crystal  system  functional  remark  result
non-crystalline SiO2  reaction Si-O + H2O → Si-OH + H-O of one molecule with one Si-O bond, single site chosen for a low-energy product: bond length 1.65 Å, Si under attack with 4 O neighbors, departing O with 2 Si neighbors and a bond angle of 157°  PBE0-D3(BJ) on r2SCAN+rVV10 geometries  barely checked against measurements; a learned potential made the glass; probably about 0.2 eV too low, to judge by coupled cluster on molecules  energy of the activated complex relative to the free gas and the bare glass 0.49 eV; ETS − E(lowest state of the molecule beside the bond) 0.49 eV
amorphous Si3N4 film surface with NH2 and NH site densities of 4.3 and 4.3 nm⁻², respectively  reaction [C2F3O2]* + MoO2Cl2 → Cl* + [C2F3O2]MoO2Cl at a full inhibitor layer of CF3COOH (bound by CF3COOH + NH2* → C2O2F3* + NH3; 3.4 per nm²), less one molecule per cell,, surface cell area 1.16 nm²  rev-vdW-DF2//r2SCAN+rVV10  not checked against measurements; its edge-sharing tetrahedra may be unusually reactive; one patch of a glass that a learned potential made; the slab has a lower form  ΔETS (vs. separated reactants) 1.15 eV; barrier height measured from the adsorbed state 1.92 eV; energy change of reaction from isolated reactants to adsorbed products 0.24 eV; ΔE_rxn (separated reactants → separated products) 0.59 eV